First-principles data

## Ag$_2$RhO$_2$F (space group P$\bar{3}$m1, #164)
PBEsol results
remark: without LO-TO splitting
maximum zone-center phonon frequency (no LO-TO splitting): 486 1/cm

## PbHg$_2$ZnTe$_4$ (space group P$\bar{4}$m2, #115)
MS-B86bl results
remark: doubtful: the gap is so narrow that the bands may be inverted
conduction-band effective mass: 0.15 mₑ

## CoGe$_2$ (cobalt digermanide) (space group Pnnm, #58)
r2SCAN results
electron-phonon interaction constant lambda: 0.515
electron mean free path (EMFP) at room temperature: 4.587 nm

## TiNb2Si2C5 (space group R3m)
PET-OMat-S (machine-learned potential) results
compression modulus: 180 GPa